According to r²SCAN, VW2Si6 in Immm (-0.8% uniaxial strain along [100]) has a maximum first-shell bond length around vanadium of 2.571 Å and an average lateral strain of 0.217 %.
At the GGA-PBEsol level, Sc2MoS in R-3m shows a magnetic moment of 0.14 Bohr magnetons per atom.
According to LDA, CuIn2BiSe2 in I-4m2 has a bulk modulus B_0 of 55 GPa.
At the r²SCAN+D3(BJ) level, VPt2S2Se4 in P-3m1 (opposite spins on successive (10-10) layers) shows a near-Fermi-level density of states (DOS, window half-width ≈ 0.4 eV) of 0.366 states/eV per atom, a largest local spin magnetic moment μ_spin of 1.479 μ_B and a total energy referenced to the ferromagnetically initialised calculation of 22.09 meV per V atom.
According to GGA-PBEsol, Pd3PtCu4 in P4/mmm (P4/mmm chemical order, 50% hetero-pairs) has a near-Fermi-level density of states (DOS, window half-width ≈ 0.4 eV) of 1.145 states/eV per atom and a relative energy E_rel (reference: Im-3m ordering) of 3.234 meV per atom.
According to PET-OMAD-S (machine-learned potential), Sr2MgS3 in P-3m1 has a formation energy per atom of -1.92 eV/atom.
According to rev-vdW-DF2, GeTiSe3 in R-3 (under 3 GPa) has a magnetic moment of 0.00 Bohr magnetons per atom.
At the PBEsol+SOC level, CrIr2Te4 in C2/m shows a near-Fermi-level density of states (DOS, window half-width ≈ 0.2 eV) of 0.497 states/eV per atom, a largest local spin magnetic moment μ_spin of 3.211 μ_B and a largest absolute orbital contribution to an atom's magnetic moment of 0.059 μ_B.